Q: What does PBE0-D3(BJ) give for the gas-phase reaction Lu(OEt)3 → Lu(OEt)2 + OEt (remark: not checked against measurements)?
A: The bond dissociation enthalpy, ΔH_298 is 417.0 kJ/mol and the ΔS of reaction at T = 298 K and p = 1 bar is 153 J/(mol K).

Q: What does r2SCAN-D4//PBE0-D3(BJ) give for the gas-phase reaction InMe2(iBu) → InMe2 + iBu (remark: not checked against measurements)?
A: The bond dissociation enthalpy, ΔH_298 is 224.0 kJ/mol.

Q: What does ωB97M(2)//PBE0-D3(BJ) give for the gas-phase reaction Ru(CO)4(OH2) → Ru(CO)4 + H2O (remark: this method missed its lab check)?
A: The bond dissociation enthalpy, ΔH_298 is 33.4 kJ/mol.

Task: estimate the ωB97M(2)//PBE0-D3(BJ) result for the gas-phase reaction ScCl2(NH2) → ScCl2 + NH2 (remark: not checked against measurements).
Answer: bond dissociation enthalpy, ΔH_298 426.1 kJ/mol

Q: What does r2SCAN-D4//PBE0-D3(BJ) give for the gas-phase reaction V(O)H3 → V(O)H2 + H (remark: not checked against measurements)?
A: The bond dissociation enthalpy, ΔH_298 is 223.8 kJ/mol.

Task: estimate the ωB97M(2)//PBE0-D3(BJ) result for the gas-phase reaction CH3 → CH2 + H.
Answer: bond dissociation enthalpy, ΔH_298 459.3 kJ/mol

Q: What does PBE0-D3(BJ) give for the gas-phase reaction Cr(acnac)3 → Cr(acnac)2 + acnac (acnac: 4-methylamino-3-penten-2-onato) (remark: not checked against measurements)?
A: The bond dissociation enthalpy, ΔH_298 is 285.9 kJ/mol and the ΔS of reaction at T = 298 K and p = 1 bar is 241 J/(mol K).

Task: estimate the ωB97M-V//PBE0-D3(BJ) result for the gas-phase reaction Al(NHtBu)3 → Al(NHtBu)2 + NHtBu (remark: not checked against measurements).
Answer: bond dissociation enthalpy, ΔH_298 424.5 kJ/mol, ΔG (298 K, 1 bar) 360 kJ/mol, ΔG (500 K, 1 bar) 314 kJ/mol and ΔG (700 K, 1 bar) 268 kJ/mol

Task: estimate the PBE0-D3(BJ) result for the gas-phase reaction Zr(SiH3)4 → Zr(SiH3)3 + SiH3 (remark: not checked against measurements).
Answer: bond dissociation enthalpy, ΔH_298 220.9 kJ/mol and ΔS of reaction at T = 298 K and p = 1 bar 146 J/(mol K)

Task: estimate the PBE0-D3(BJ) result for the gas-phase reaction Ta(vinyl)F4 → TaF4 + vinyl (remark: not checked against measurements).
Answer: bond dissociation enthalpy, ΔH_298 317.3 kJ/mol and ΔS of reaction at T = 298 K and p = 1 bar 176 J/(mol K)

Q: What does ωB97M(2)//PBE0-D3(BJ) give for the gas-phase reaction ScEtCl2 → ScCl2 + Et (remark: not checked against measurements)?
A: The bond dissociation enthalpy, ΔH_298 is 279.1 kJ/mol.

Q: What does PBE0-D3(BJ) give for the gas-phase reaction Cu(MeCp)2 → Cu(MeCp) + MeCp (remark: not checked against measurements)?
A: The bond dissociation enthalpy, ΔH_298 is 211.9 kJ/mol and the ΔS of reaction at T = 298 K and p = 1 bar is 174 J/(mol K).

Q: What does ωB97M(2)//PBE0-D3(BJ) give for the gas-phase reaction Pt(PMe3)2 → Pt(PMe3) + PMe3 (remark: not checked against measurements)?
A: The bond dissociation enthalpy, ΔH_298 is 224.5 kJ/mol.

Task: estimate the CCSD(T)//PBE0-D3(BJ) result for the gas-phase reaction AlEt3(PMe3) → AlEt3 + PMe3.
Answer: bond dissociation enthalpy, ΔH_298 94.6 kJ/mol

Q: What does CCSD(T)//PBE0-D3(BJ) give for the gas-phase reaction Ga(NH2) → Ga + NH2 (remark: not checked against measurements)?
A: The bond dissociation enthalpy, ΔH_298 is 357.8 kJ/mol.

Q: What does ωB97M(2)//PBE0-D3(BJ) give for the gas-phase reaction Fe(dmap)3 → Fe(dmap)2 + dmap (dmap: 1-dimethylamino-2-propoxo) (remark: not checked against measurements; a ground state's spin is unsure)?
A: The bond dissociation enthalpy, ΔH_298 is 265.3 kJ/mol.